DFT results

According to r²SCAN, a neutral vacant tin site (Va_Sn) (site 1 of 3) in SnGe (P3m1, No. 156) (24-site supercell, μ_Ge at the Ge-rich limit) (remark: doubtful: it includes the strain energy of another functional's geometry) has a formation enthalpy of 2.71 eV.

According to MACE-MPA-0 (machine-learned potential), a neutral vacant selenium site (Va_Se) (site 3 of 6) in HfTaSe₃Te (Pm, No. 6) (24-atom cell, chemical potentials of the pure elements) (remark: doubtful: it includes the strain energy of another functional's geometry) has a formation enthalpy of 2.61 eV.

According to MACE-MPA-0+D3(BJ) (machine-learned potential), a neutral As-on-Al antisite (site 2 of 2) in In2Al2BAs5 (P1) (30-atom cell, from the pure elements) has a formation enthalpy of 1.61 eV.

At the PBEsol level, the neutral boron interstitial (Bᵢ) in LuThAl₆ (P6̄m2, No. 187) (24-atom cell, chemical potentials of the pure elements) shows a formation enthalpy of 1.20 eV.

At the PBE level, a neutral C interstitial in Co23B6 (Fm-3m) (29-atom cell, Co-rich) (remark: doubtful) shows a formation enthalpy of 1.19 eV.

According to LDA, a neutral vacant tellurium site (Va_Te) (site 7 of 7) in WMo₃SeTe₇ (P3m1, No. 156) (36-atom cell, chemical potentials of the pure elements) (remark: doubtful: it includes the strain energy of another functional's geometry) has a formation enthalpy of 3.02 eV.

According to SevenNet-l3i5+D3(BJ) (machine-learned potential), a neutral vacant molybdenum site (Va_Mo) (site 2 of 4) in Mo₄SSe₇ (P3m1, No. 156) (36-atom cell, chemical potentials of the pure elements) has a formation enthalpy of 3.58 eV.

At the SCAN level, a neutral vacant barium site (Va_Ba) (site 3 of 3) in γ-Ba₄Ta₂O₉ (P6₃/m, No. 176) (30-atom cell, chemical potentials of the pure elements) (remark: doubtful: it includes the strain energy of another functional's geometry) shows a formation enthalpy of 9.12 eV.

According to r²SCAN+rVV10, a neutral vacant nitrogen site (Va_N) (site 1 of 2) in ScAlN₂ (Pna2₁, No. 33) (32-atom cell, chemical potentials of the pure elements) (remark: doubtful: it includes the strain energy of another functional's geometry) has a formation enthalpy of 5.00 eV.

According to SevenNet-0 (machine-learned potential), a neutral vacant copper site (Va_Cu) (2-fold site) in Cu₄O₃ (I4₁/amd, No. 141) (28-site supercell, μ_Cu at the Cu-rich limit) has a formation enthalpy of 0.68 eV.

According to WC, a neutral zinc-on-silver antisite (Zn_Ag) in Ag₃Zn (Pm3̄m, No. 221) (32-site supercell, μ_Ag at the Ag-rich limit) (remark: doubtful: it includes the strain energy of another functional's geometry) has a formation enthalpy of 0.09 eV.

At the PBE+D3(BJ) level, a neutral vacant oxygen site (Va_O) (next to 1 Al, 2 Ga and 1 Mg) in MgGaAlO₄ (Imma, No. 74) (28-atom cell, chemical potentials of the pure elements) (remark: doubtful: it includes the strain energy of another functional's geometry) shows a formation enthalpy of 5.76 eV.

According to SevenNet-l3i5 (machine-learned potential), a neutral O interstitial in PdAu (R-3m) (under +0.8% of biaxial strain in the (0001) plane ({111} on the underlying cubic axes), 32-atom cell, Au-rich) has a formation enthalpy of 0.50 eV.

According to PBEsol, a neutral vacant cadmium site (Va_Cd) (next to 4 S) in Cd₂SSe (P3m1, No. 156) (32-atom cell, chemical potentials of the pure elements) has a formation enthalpy of 3.81 eV.

According to r²SCAN, a neutral O vacancy (next to 2 Sb and 1 Zn) in ZnSb2O4 (P42/mbc) (28-atom cell, from the pure elements) has a formation enthalpy of 3.81 eV.

According to optB88-vdW, a neutral vacant silicon site (Va_Si) (4-fold site) in Si₂CGe (Pmn2₁, No. 31) (32-atom cell, chemical potentials of the pure elements) (remark: doubtful: it includes the strain energy of another functional's geometry) has a formation enthalpy of -1.22 eV.

At the r²SCAN+D3(BJ) level, a neutral vacant titanium site (Va_Ti) in BaAg₂TiS₄ (I222, No. 23) (32-atom cell, chemical potentials of the pure elements) (remark: doubtful: it includes the strain energy of another functional's geometry) shows a formation enthalpy of 7.23 eV.

According to WC, a neutral vacant carbon site (Va_C) (site 2 of 3) in moissanite-6H (silicon carbide) (48-site supercell, μ_C at the C-rich limit) (remark: doubtful: it includes the strain energy of another functional's geometry) has a formation enthalpy of 4.01 eV.

At the PBEsol level, a neutral vacant arsenic site (Va_As) (site 1 of 3) in magnesium arsenide (P4₂/nmc, No. 137) (40-site supercell, μ_Mg at the Mg-rich limit) shows a formation enthalpy of 2.03 eV.

At the PBEsol level, a neutral vacant zinc site (Va_Zn) in TiZnTe₄ (P2/m, No. 10) (24-atom cell, chemical potentials of the pure elements) shows a formation enthalpy of 0.85 eV.

According to r²SCAN+D4, a neutral O vacancy in MgZnO2 (P-4m2) (32-atom cell, from the pure elements) (remark: doubtful: it includes the strain energy of another functional's geometry) has a formation enthalpy of 5.26 eV.

According to PET-OMAD-S (machine-learned potential), a neutral vacant antimony site (Va_Sb) in marcasite-type ruthenium diantimonide (Pnnm, No. 58) (24-site supercell, μ_Sb at the Sb-rich limit) has a formation enthalpy of 3.23 eV.

According to PBE, the neutral nitrogen interstitial (Nᵢ) in Cu3Au-type ScPt₃ (32-site supercell, μ_Pt at the Pt-rich limit) has a formation enthalpy of 2.14 eV.

At the LDA level, the neutral hydrogen interstitial (Hᵢ) in In₃GaSe₄ (P3m1, No. 156) (32-atom cell, chemical potentials of the pure elements) (remark: doubtful: it includes the strain energy of another functional's geometry) shows a formation enthalpy of 1.06 eV.

At the MACE-MPA-0 (machine-learned potential) level, a neutral arsenic-on-indium antisite (As_In) (site 1 of 6) in In₆PAs₃Sb₂ (P3m1, No. 156) (36-atom cell, chemical potentials of the pure elements) shows a formation enthalpy of 0.34 eV.

At the PET-OMat-S (machine-learned potential) level, the neutral silver self-interstitial (Agᵢ) in Li₃Ag₃Cl₅Br (P3m1, No. 156) (36-atom cell, chemical potentials of the pure elements) shows a formation enthalpy of 1.49 eV.

According to optB86b-vdW, a neutral vacant oxygen site (Va_O) (site 1 of 3) in GeSi₃O₈ (Cmmm, No. 65) (24-atom cell, chemical potentials of the pure elements) (remark: doubtful: it includes the strain energy of another functional's geometry) has a formation enthalpy of 5.47 eV.

According to PBEsol, the neutral boron interstitial (Bᵢ) in lithium metal (Fm3̄m, No. 225) (36-atom cell, chemical potentials of the pure elements) has a formation enthalpy of 1.84 eV.

At the PBE level, a neutral vacant cadmium site (Va_Cd) (site 4 of 5) in Cd₅STe₄ (Cm, No. 8) (30-atom cell, chemical potentials of the pure elements) shows a formation enthalpy of 2.43 eV.

According to PBE, a neutral Zr vacancy in HfGeZr2S8 (P-42m) (24-atom cell, from the pure elements) has a formation enthalpy of 7.29 eV.

According to PBEsol, a neutral Sr vacancy in SrHfNi2Sb2 (R3m) (24-atom cell, from the pure elements) has a formation enthalpy of 2.75 eV.

According to PET-OMat-S (machine-learned potential), a neutral vacant antimony site (Va_Sb) in BaCd₂Sb₂ (P3̄m1, No. 164) (30-atom cell, chemical potentials of the pure elements) has a formation enthalpy of 1.65 eV.